At the DFT (PBEsol) level, CaMg2S3 (Immm) shows a bulk modulus B of 71 GPa.

At the DFT (PBEsol) level, tetragonal TiPt5P (P4/mmm, no. 123) shows a bulk modulus B of 249 GPa.

At the HSE06 hybrid DFT level, tetragonal SrPdSn2Si (I4mm, no. 107) shows a bulk modulus B of 72 GPa.

At the r2SCAN meta-GGA level, cubic TiV (Pm-3m, no. 221) (remark: not the ground state; doubtful) shows a bulk modulus B of 144 GPa.

According to PET-OMAD-S (machine-learned potential), monoclinic BiAlS3 (P2_1/m, no. 11) has a bulk modulus B of 39 GPa.

According to HSE06 hybrid DFT, cubic HfTa3P4 (Pm-3m, no. 221) has a bulk modulus B of 190 GPa.

According to DFT (PBEsol), hexagonal TiPdSi (P-62m, no. 189) has a bulk modulus B of 182 GPa.

According to DFT (PBEsol), monoclinic Cu2Al2Se3S (Pm, no. 6) has a bulk modulus B of 14 GPa.